| crystal | theory | remark | closest Ti separation at the diffusion saddle point (lowest-barrier hop) [Å] | z_TS − z_top(clean) for the lowest-barrier hop [Å] | unsigned Hirshfeld spin moment of the adatom in the transition state for the easiest hop [μB] |
|---|---|---|---|---|---|
| a single Pt adatom on Ti(0001) under 1.5% of biaxial compression | PBEsol | the program warned about an electronic state | 2.41 | 1.77 | 0.01 |